WMo (Cmmm), (021) surface; DFT-r2SCAN; surface formation energy 3.73 J m⁻²
HfZr3O (R-3); DFT-r2SCAN; heat of formation -1.22 eV per atom
tetragonal Al2CuAgS4(103) slab (#121); band alignment in G0W0 (on r²SCAN's bands); G0W0 ionization potential 6.15 eV; depth of the G0W0 quasiparticle conduction band edge below the vacuum level 3.62 eV
α-Li2Te2O5(100) slab; r²SCAN+D4; ionization energy 5.90 eV